According to r2SCAN with spin–orbit coupling, BePd3 [Cmcm] (remark: not checked against measurements) has a (ħω_p,a)² of 37.2 eV², a bb component of the squared intraband plasma frequency, (ħω_p,bb)² of 25.9 eV² and a square of the intraband plasma energy along the c axis of 20.7 eV².